{"formula": "substitutional Zn on an Hf site near the amorphous HfO2/amorphous In3GaZn2O8 interface", "case": "2.0 Å into amorphous HfO2 from interface 1, site bonded to 8 O, E_F at the VBM of amorphous In3GaZn2O8, vs hcp Zn and hcp Hf", "xc": "HISS", "remark": "one site in one model; includes a wider rearrangement of the stack; not converged with the cell's size; a hybrid's energy for a metal is a doubtful reference; not checked against measurements", "E_f (q = -1) [eV]": 11.46, "E_f (q = -2) [eV]": 13.29}
{"formula": "CH3O adsorbed on Mo(110) already carrying 6.2 O adatoms per square nanometre", "case": "supercell area of 1.12 nm²", "xc": "rev-vdW-DF2", "remark": "this method missed its lab check on clean surfaces", "formation energy E_f with respect to gaseous CH4, H2O and H2 [eV]": -0.46, "adsorption energy penalty vs. the clean surface (positive = weaker binding) [eV]": 0.08}